Calculated properties

| formula | theory | remark | log10 of the desorption rate constant in s⁻¹ (200 °C) | log10 of the desorption rate constant in s⁻¹ (300 °C) | log10 of the desorption rate constant in s⁻¹ (400 °C) |
|---|---|---|---|---|---|
| Al(CH2CHCH2)(C2H5)2 on the mixed aluminum/iridium-terminated IrAl (110) surface | detailed balance with unit sticking on rev-vdW-DF2 | this method missed its lab check on binding energies | -10.3 | -5.0 | -1.2 |
| SiH3Cl on the mixed nickel/silicon-terminated NiSi (111) surface | detailed balance with unit sticking on rev-vdW-DF2 | this method missed its lab check on binding energies | 11.6 | 12.1 | 12.4 |
| SiHBr3 adsorbed on W(110) | detailed balance with unit sticking on r2SCAN+rVV10//rev-vdW-DF2 | the same calculation in rev-vdW-DF2 missed its lab check on binding energies; some starts fell apart, so it may be short-lived | 5.9 | 7.7 | 9.0 |
| cyclo[CH(SiH3)CHCHCHCH] adsorbate on CsCl-type RuSi(110), Ru/Si-terminated | detailed balance with unit sticking on r2SCAN+rVV10//rev-vdW-DF2 | the same calculation in rev-vdW-DF2 missed its lab check on binding energies | -9.1 | -4.1 | -0.6 |